Computed values

O-site vacancy in 2:1 In:Al amorphous oxide (cation atomic ratio), EF = E_CBM, μ = ½E(O2) / DD-PBE0 (remark: a learned potential made the glass; not checked against measurements) / SD of E_form over sites (charge state +2): 0.67 eV
N on O's site in amorphous In-Ga-Zn oxide (In:Ga:Zn = 1:1:4), Fermi level at the conduction band minimum, against ½N2 and ½O2 / DFT (r2SCAN) (remark: a learned potential made the glass; not checked against measurements, and a related check on crystals missed) / SD of E_form over sites (charge state +1): 0.31 eV
O-site vacancy in 2:1 Sn:Zn amorphous oxide (cation atomic ratio), EF = E_CBM, μ = ½E(O2) / DD-PBE0 (remark: a learned potential made the glass; not checked against measurements; some of its traps are shallow in r2SCAN, and may ionise in a larger cell) / SD of E_form over sites (charge state 0): 0.54 eV
F_O in amorphous In-Ga-Zn-O (In:Ga:Zn = 1:1:2), Fermi level at the conduction-band minimum, relative to ½F2 and ½O2 / DFT (r2SCAN) (remark: a learned potential made the glass; not checked against measurements) / SD of E_form over sites (charge state +1): 0.29 eV
an O vacancy in amorphous In-Sb oxide (In:Sb = 5:1), Fermi level at the conduction band minimum, against ½O2 / HSE06 (relaxed in HSE06) (remark: a learned potential made the glass; not checked against measurements) / SD of E_form over sites (charge state +2): 0.62 eV
O_i defect in amorphous In-Zn oxide, cation ratio In:Zn = 1:1, EF = E_CBM, μ = ½E(O2) / hybrid DFT (HSE06) (remark: a learned potential made the glass; not checked against measurements, and a related check on crystals missed) / SD of E_form over sites (charge state 0): 0.13 eV
an O vacancy holding one H in amorphous In-Ge oxide (In:Ge = 5:1), Fermi level at the conduction band minimum, against ½O2 and ½H2 / DD-PBE0 (remark: a learned potential made the glass; not checked against measurements) / SD of E_form over sites (charge state +1): 0.24 eV
fluorine interstitial in a-Ga2O3, EF = E_CBM, μ = ½E(F2) / HSE06 (relaxed in HSE06) (remark: a learned potential made the glass; not checked against measurements) / SD of E_form over sites (charge state -1): 0.28 eV
O-site vacancy in 9:1 In:Sn amorphous oxide (cation atomic ratio), EF = E_CBM, μ = ½E(O2) / DFT (r2SCAN) (remark: a learned potential made the glass; not checked against measurements; some of its traps are shallow in r2SCAN, and may ionise in a larger cell; at some sites another trap is over 1 eV lower) / SD of E_form over sites (charge state 0): 0.60 eV
O vacancy in amorphous In2O3 (in cells of 150 atoms), EF = E_CBM, μ = ½E(O2) / HISS (remark: a learned potential made the glass; not checked against measurements; some of its traps are shallow in r2SCAN, and may ionise in a larger cell) / SD of E_form over sites (charge state 0): 0.41 eV
H-occupied O vacancy in amorphous In-Sn oxide with In:Sn = 5:1, Fermi level at the conduction-band minimum, relative to ½O2 and ½H2 / hybrid DFT (HSE06) (remark: a learned potential made the glass; not checked against measurements) / SD of E_form over sites (charge state +1): 0.48 eV
Cl on O's site in amorphous In-Ga-Zn oxide (In:Ga:Zn = 1:4:1), Fermi level at the conduction band minimum, against ½Cl2 and ½O2 / HISS (remark: a learned potential made the glass; not checked against measurements; some of its traps are shallow in r2SCAN, and may ionise in a larger cell) / SD of E_form over sites (charge state -1): 0.20 eV